DFT results

Calculations on an O atom (bonded to 3 Ga; 3.92 Å from the defect) at an O vacancy (charge 0; the missing O was bonded to 3 In and 1 Ga; nearest metals In at 1.5 Å, In at 2.1 Å, Ga at 2.5 Å, In at 2.8 Å and Ga at 3.5 Å) in am-InGaZnO4 with r2SCAN meta-GGA (remark: such values missed their lab check; a learned potential made the glass) yield a ¹⁷O C_Q of 6.52 MHz and an electric field gradient asymmetry parameter of 0.33.